Calculated properties

Calculations on a neutral Zn vacancy (V_Zn) in Y2ZnS4 (space group Pnma) (Zn-rich) with r²SCAN yield a formation energy E_f of 4.3 eV. With r²SCAN, we obtain for a neutral O vacancy (V_O) in Ti3Sn7O20 (space group Cmmm) (O-rich) a formation energy E_f of 4.3 eV. Calculations on a neutral O vacancy in SrNi2(AsO4)2 (space group I41cd) (O-rich) with r2SCAN+U yield a formation energy E_f of 2.9 eV. With r2SCAN+rVV10, we obtain for a neutral Cu vacancy in CuGa2AsTe2 (space group I-4m2) (Cu-rich) a formation energy E_f of 0.1 eV. Calculations on a neutral O vacancy (V_O) in O'3-sodium nickelate (space group C2/m) (O-rich) with r2SCAN+U yield a formation energy E_f of 2.6 eV. With r²SCAN, we obtain for a neutral O vacancy (V_O) in cobalt aluminum oxide (CoAl2O4) (space group Fd-3m) (O-rich) a formation energy E_f of 6.5 eV. With r²SCAN, we obtain for a neutral Cu vacancy (V_Cu) in Pt9Cu3B5 (space group P-62m) (Cu-rich) a formation energy E_f of 0.5 eV. With r²SCAN, we obtain for a neutral O vacancy (V_O) in HfB2O5 (space group P21/c) (O-rich) a formation energy E_f of 6.5 eV.